Calculations on Sr₂Rh₄PdSn₃ (P4̄m2) with r2SCAN yield a formation energy of -0.58 eV per atom.